1. the aqueous cleavage of the Si-O bond of SiF3-OSiH3 (a cluster model of SiO2) by H3PO4 with H3O⁺, 3 further explicit waters, etchant at 1 mol/L, its parts already together, associative path: ωB97M-V/SMD//B3LYP-D4 (remark: this method missed its lab check; rough, as its top isn't a saddle) Gibbs free energy barrier at 25 °C (largest rise from the reactants or any preceding minimum) 51.5 kJ/mol, log10(k<sub>Eyring</sub>/s⁻¹) per bond at 25 °C with 1 mol/L pre-associated etchant 3.8
2. H<sub>3</sub>PO<sub>4</sub>-mediated Si–N bond cleavage in the Si(NH<sub>2</sub>)<sub>2</sub>F-NHSiH<sub>3</sub> cluster model of SiN_x in water, associative pathway, 3 additional explicit waters, etchant concentration 1 mol/L: ωB97M-V/C-PCM//B3LYP-D4 (remark: this method missed its lab check; probably overstates the barrier, as another protonated group would leave first; ωB97M-V's Si-N barriers are far below those from measured etch rates) Gibbs free energy barrier at 25 °C (largest rise from the reactants or any preceding minimum) 31.9 kJ/mol, log10 of the Eyring rate constant per bond (s⁻¹) at 25 °C and 1 M etchant 7.2
3. Ge–Si hydrolysis (cluster: GeH<sub>2</sub>(OH)-SiH<sub>3</sub>, model for: SiGe, reagent and solvent: water), +3 explicit H2O, pure H2O, direct, no adduct: ωB97M-V/SMD//B3LYP-D4 (remark: this method missed its lab check; ωB97M-V's barriers for Ge and SiGe are far above those from measured etch rates) Gibbs free energy barrier at 25 °C (largest rise from the reactants or any preceding minimum) 168.4 kJ/mol, log10 of the Eyring rate constant per bond (s⁻¹) in pure water at 25 °C -16.7
4. aqueous cleavage of the Ge-O bond of Ge(OH)3-OSiH3 (a cluster model of SiGe's oxide) by two HF, 3 more waters included explicitly, 1 mol dm⁻³ etchant with its components already associated, proceeds associatively, not by the lowest path found: ωB97M-V/SMD//B3LYP-D4 (remark: this method missed its lab check) Gibbs free energy barrier at 25 °C (largest rise from the reactants or any preceding minimum) 40.1 kJ/mol